Computed values

Task: estimate the r2SCAN ΔSCF on r2SCAN+rVV10 geometries result for a surface Co atom (bonded to 9 Co, and to Cl and Mo of the adsorbate; 0.1 Å above the adsorbate-free surface's top heavy atom; one of 2 alike) beside intact adsorbed MoOCl4 on pristine Co(0001) (surface coverage 1.19 nm⁻²) (remark: its lab check passed, but had no case like this; at best metastable, as a reacted form is lower; about the mean of a spin-split line).
Answer: cobalt 2p3/2 core-electron binding energy shift (ΔCEBE) from the same level in the substrate -0.22 eV, Co 2p3/2 initial-state shift vs. the substrate line -0.15 eV and final-state relaxation term in BE(Co 2p3/2) − BE(substrate Co 2p3/2) -0.07 eV